First-principles data

When a (100)-oriented surface of SnCu2Au2Sb (I4mm, #107) (t_film = 6.2 Å) is calculated with DFT-PBEsol (remark: doubtful), the density of states within about 0.2 eV of the Fermi level is 0.343 states/eV per atom.
We ran DFT-PBEsol on Mo2Nb2Zr (Cmcm, #63) and found that its density of states within about 0.2 eV of the Fermi level is 1.102 states/eV per atom, its shear modulus (Hill average) is 45.19 GPa, its Young's modulus (Hill average) is 125.3 GPa, its Poisson's ratio (Hill average) is 0.387, its longitudinal speed of sound in a polycrystal is 5.201 km/s and its transverse speed of sound in a polycrystal is 2.235 km/s.